Computed values

With r2SCAN, we obtain for Ca₃ScAlSb₄ (space group R3c) (non-spin-polarized) a computed band gap of 0.36 eV.
With r2SCAN, we obtain for Ba2SrGe2 (space group P4/mbm) a net moment of 0.00 μB per atom.
With r2SCAN, we obtain for InGeSi (space group Cmcm) an energy of formation of 0.03 eV per atom.
Calculations on ZrRu₂O₇ (space group P2/c) with r2SCAN+rVV10 yield a computed band gap of 0.14 eV.
With r2SCAN, we obtain for NiTh₃N₂ (space group Cmcm) a bulk modulus of 139 GPa.
With r2SCAN, we obtain for a (001)-oriented surface of zinc aluminum sulfide (space group P1) a surface energy of 0.33 J/m².
With r2SCAN+rVV10, we obtain for YMoSbO7 (space group C2/c) a volume of 12.8 Å³ per atom.
Calculations on a (100)-oriented surface of CaCeBiAuO₆ (space group Pm) with r2SCAN yield a surface energy of 0.85 J/m².